Simulation summary

the silicon nitride wet-etch step in which H2O cleaves the Si-N bond of the model cluster Si(NH$_2$)$_2$F-N(SiH$_3$)$_2$ in aqueous solution (3 further explicit waters, in pure water, associative path) was studied in r²SCAN-D4/SMD//B3LYP-D4 (remark: this method missed its lab check; the change with temperature is unreliable; probably overstates the barrier, as another protonated group would leave first; ωB97M-V's Si-N barriers are far below those from measured etch rates), where its log10 of the Eyring rate per bond in s⁻¹ (80 °C, in pure water) equals 3.3 and its log10 of the Eyring rate per bond in s⁻¹ (160 °C, in pure water) equals 3.8. Within hybrid DFT (HSE06), N on As's site next to a vacancy of Ga in zinc-blende GaAs (F-43m) (charge -2, spin 1/2, about C1 symmetry, nucleus: As with 3 Ga at 2.43 to 2.47 Å, 3.52 Å from the atom with the most spin) is found to have a quadrupole coupling eQVzz/h of ⁷⁵As of 42.7 MHz, a field-gradient asymmetry η of 0.45, a net spin on the atom (in its Voronoi cell) of 0.232 electrons, a net s spin on the atom (in its PAW sphere) of 0.019 electrons and a net p spin on the atom (in its PAW sphere) of 0.116 electrons. An Al atom (bonded to 3 O at 1.76 to 1.81 Å and 1 N at 1.87 Å; bonded to the added N; 3.1 Å into the amorphous Al2O3 from the electrode's outer plane) at interstitial N (1.3 Å outside the electrode's outer plane) in a stack of amorphous Al2O3 between Mo(110) electrodes with 6.2 more O per nm² was studied in LAK ΔSCF on r²SCAN geometries (remark: atoms' shifts narrowly missed their lab check; one small model of the interface; the stack has a lower, rebuilt form; includes a wider rearrangement of the stack; the frozen core made Al's shifts 12% off in test molecules), where its core-level Al 2p binding-energy shift (relative to the same atom without the defect) equals -0.88 eV. the dissociation of adsorbed CH$_2$N into adsorbed CH$_2$ and N on Hf/N-terminated HfN(100) was studied in rev-vdW-DF2 (remark: this method missed its lab check; the program warned about an electronic state), where its activation barrier from the adsorbed reactant equals 1.74 eV. Within r²SCAN+rVV10//rev-vdW-DF2, H adatom on Ru(0001) precovered with 5.9 N atoms per nm² (1.02 nm² cell) (remark: the same calculation in rev-vdW-DF2 missed its lab check on clean surfaces) is found to have a formation energy (against H2(g)) of -0.54 eV and a change in adsorption energy from the clean surface (positive if weaker) of 0.19 eV. tungsten at the coincidence-lattice interface of iridium (111) with the oxygen-terminated (0001) face of α-quartz SiO$_2$ (substituting on the most compressed Ir site, one solute atom per 0.83 nm², matched at 13:4 surface cells, rotated by 13.9°, SiO2 strained by -0.4% and -0.4%) was studied in DFT (r2SCAN) (remark: not checked against measurements; an idealized interface, with no sites tried inside the SiO2; the partner has distorted), where its segregation energy from a substitutional site in bulk Ir (negative if bound) equals -0.82 eV. Within DD-r²SCAN, W on Si's site in diamond cubic Si (Fd-3m) (in its lowest form at each charge) is found to have a lowest principal value of the elastic dipole (positive if it expands the crystal) (charge -1, Fermi level at the valence band top) of 2.1 eV, a middle principal value of the elastic dipole (positive if it expands the crystal) (charge -1, Fermi level at the valence band top) of 2.1 eV and a highest principal value of the elastic dipole (positive if it expands the crystal) (charge -1, Fermi level at the valence band top) of 4.6 eV. Within LAK on r²SCAN geometries, a Ga atom (neighbours O at 1.85, 1.86, 1.88 and 1.90 Å; nearest metal Zn at 2.83 Å; 4.6 Å from the defect) at an O vacancy (charge +1; the missing O was bonded to 1 In and 2 Ga; nearest metals In at 2.1 Å, Ga at 2.1 Å, Ga at 2.8 Å, Ga at 3.2 Å and Ga at 3.3 Å) in amorphous oxide with a metal composition of In:Ga:Zn = 1:3:2 (remark: not checked against measurements; a learned potential made the glass; it may ionize in a larger cell; the isotropic part lacks core polarization; this form is never the stable one in HSE06) is found to have an isotropic ⁶⁹Ga hyperfine coupling of 162 MHz, a principal ⁶⁹Ga hyperfine value (smallest in size) of 156 MHz, a principal ⁶⁹Ga hyperfine value (middle in size) of 157 MHz and a principal ⁶⁹Ga hyperfine value (largest in size) of 172 MHz. Within B3LYP-D4/C-PCM, the second transition state in the aqueous cleavage of the P-O bond of PH(O)(OCH2CH3)-OCH2CH3 by OH⁻ (3 further explicit waters, etchant at 1 mol/L, associative path; at this point: P-O breaks and 2 H transfers) is found to have a P-O distance (bond to the leaving group) of 2.147 Å and a magnitude of the imaginary frequency of 132 cm-1. wurtzite ZnO with 2.08% of the anions replaced by S (stress-free, Zn48O47S cell) was studied in DFT (PBEsol) (remark: not checked against measurements), where its lattice constant a equals 3.240 Å and its lattice constant c equals 5.233 Å. Within DFT (r2SCAN), an In atom (bonded to 5 O; 3.46 Å from the defect) at interstitial H (charge -1; as a hydroxyl; nearest metals In at 2.7 Å, In at 2.8 Å, Ga at 3.2 Å, In at 3.5 Å and Zn at 3.5 Å) in a-InGaZnO$_4$ obtained at a quenching rate of 270 K ps⁻¹ (remark: such values missed their lab check, which had only other elements; a learned potential made the glass; it may ionize in a larger cell; metals trap two of the electrons, and in HSE06 such forms are almost never as stable as charge +1) is found to have a quadrupole coupling C_Q of ¹¹⁵In of 234 MHz and a field-gradient asymmetry η of 0.55. Within r²SCAN with HSE06 band edges, the P$_{\mathrm{In}}$ defect in ordered In$_{0.125}$Al$_{0.875}$N (#8) (an ordered alloy) (remark: a further charge may be stable) is found to have a highest stable charge of 2 e and a lowest stable charge of 0.00 e.